Computed values

When hexagonal ScPdNiGa [P6_3mc] is calculated with GGA-PBEsol, the calculated band gap E_g is 0.00 eV.

We ran HSE on tetragonal CsAu2P [I4_1/amd] and found that its calculated minimum vertical band gap is 2.111 eV.

We ran WC on WC-type zirconium monotelluride (+3% axial strain in the [1-100] direction) (remark: doubtful: the average over energy may be far from the value at the Fermi level itself, and can even change the other way) and found that its density of states within about 0.2 eV of the Fermi energy is 0.159 states/eV per atom.

We ran r2SCAN+D3(BJ)-ATM on Cu2ZnIn2Se5 [Cm] (remark: doubtful: it includes the strain energy of another functional's geometry) and found that its E_f is -0.59 eV/atom.

We ran r²SCAN on triclinic CuTaVO6 [P-1] (P-1 ordering, 33% unlike pairs) (remark: not the ground state) and found that its calculated band gap E_g is 1.03 eV.

When cubic IrGa2 [Fm-3m] is calculated with PET-MAD-S 1.6 (machine-learned potential), the E_f is -0.42 eV/atom.

When Zn2SeTe [Cm] is calculated with PET-OMat-S (machine-learned potential), the volume is 26.6 Å^3/atom.

We ran r²SCAN on rhombohedral MnCr2TiSe6 [R3] and found that its largest on-site spin moment is 4.221 μB.